First-principles data

When tetragonal GaGeSbSe₄ (No. 119) (under 3 GPa pressure) is calculated with LDA, the lattice parameter a is 5.413 Å, the c is 10.43 Å, the crystallographic density Dx is 6.302 g/cm^3, the mean nearest-neighbor separation is 2.632 Å, the smallest first-neighbour distance of germanium is 2.676 Å and the distance from germanium to the furthest atom in its first coordination sphere is 2.710 Å.

When 1T-platinum(IV) sulfide (under biaxial strain of -1.2% in the (0001) plane) is calculated with rev-vdW-DF2, the lattice parameter a is 3.544 Å, the c is 5.014 Å, the crystallographic density Dx is 7.893 g/cm^3, the mean nearest-neighbor separation is 2.395 Å, the smallest first-neighbour distance of platinum is 2.395 Å and the distance from platinum to the furthest atom in its first coordination sphere is 2.395 Å. When unstrained PtS2 (Cd(OH)2 type, P-3m1) is measured, a = 3.543, c = 5.039 Å (293 K, X-ray powder diffraction). When unstrained PtS2 (P-3m1) is measured, the density is 7.66 g/cm³ (298 K).

When cubic AuNi₂Sn (No. 225) is calculated with PBE, the lattice parameter a is 6.207 Å, the crystallographic density Dx is 12.03 g/cm^3 and the mean nearest-neighbor separation is 2.688 Å.

When orthorhombic CoRhRuTa (No. 47) (-3% uniaxial deformation along [010]) is calculated with PBEsol, the lattice parameter a is 3.793 Å, the b-axis length is 3.657 Å, the c is 3.840 Å, the crystallographic density Dx is 13.84 g/cm^3, the mean nearest-neighbor separation is 2.634 Å and the smallest first-neighbour distance of tantalum is 2.634 Å.

We ran PBEsol on trigonal ordered Ge₀.₅SiSn₀.₅C (No. 156) and found that its lattice parameter a is 3.484 Å, its c is 17.56 Å, its crystallographic density Dx is 4.886 g/cm^3, its mean nearest-neighbor separation is 2.036 Å, its smallest first-neighbour distance of carbon is 1.863 Å and its distance from carbon to the furthest atom in its first coordination sphere is 2.171 Å.

We ran PBEsol on monoclinic PdPt₃Si₄ (No. 6) (under biaxial strain of +2.4% in the (100) plane) and found that its lattice parameter a is 5.457 Å, its b-axis length is 3.652 Å, its c is 6.101 Å, its crystallographic density Dx is 10.98 g/cm^3, its mean nearest-neighbor separation is 2.424 Å and its smallest first-neighbour distance of palladium is 2.421 Å.

When orthorhombic Bi₃CrGd (No. 57) is calculated with PBE+U, the lattice parameter a is 13.12 Å, the b-axis length is 6.506 Å and the c is 6.392 Å.

When SiGe (P-3m1) (+3% biaxial strain in the (0001) plane) is calculated with PBE, the lattice parameter a is 4.070 Å, the c is 19.43 Å, the crystallographic density Dx is 3.600 g/cm^3, the mean nearest-neighbor separation is 2.451 Å, the smallest first-neighbour distance of silicon is 2.444 Å and the distance from silicon to the furthest atom in its first coordination sphere is 2.478 Å.